Calculated properties

With HSE06, we obtain for As3Ga2In2Sb in P4mm (remark: doubtful: the cell and its end members may not have kept one structure) a mixing enthalpy with respect to P4/nmm InGaSb2 and P4/nmm InGaAs2 of -0.156 meV/atom.